Simulation summary

| compound | space group | case | theory | remark | result |
|---|---|---|---|---|---|
| BiSb2GaTe6 | No. 1 | two-dimensional crystal, 2-layer-thick film | DFT (LDA) | - | electron affinity 4.8 eV |
| Hf4S | P2/c | - | hybrid DFT (HSE06) | - | mean density of states in a window of roughly ±0.2 eV centred on E_F 0.382 states/eV per atom |
| MgZr2Pt | No. 99 | - | DFT (r2SCAN) | - | unit-cell parameter a 3.336 angstrom; c lattice constant 7.248 angstrom; density ρ 8.275 g/cm^3; average nearest-neighbor distance 2.890 angstrom; shortest interatomic contact 2.811 angstrom |
| Cd3Zn2S2Se3 | Cm | As substituting for Se (next to 1 Cd and 3 Zn), 1 in 9 | HLE16 | doubtful | calculated largest eigenvalue gap in the neighborhood of the Fermi level 1.753 eV |